First-principles data

hexagonal NdCoZn₄(21-31) surface (P-6m2, hexagonal) was studied in r²SCAN, where its surface formation energy equals 1.31 J m⁻². Within PBEsol, hexagonal HfZr₅N₆ (P6₃/mcm, hexagonal) is found to have a compression modulus of 268 GPa. cubic PrTl₇ (Fm-3m, cubic) (without spin polarization) was studied in r²SCAN, where its E_f equals -0.17 eV per atom. Within HSE06, orthorhombic In₂O₃ (Ima2, orthorhombic) is found to have a calculated E_g of 1.87 eV. In the lab, In2O3 (Ia-3) shows a band gap of 2.7 eV.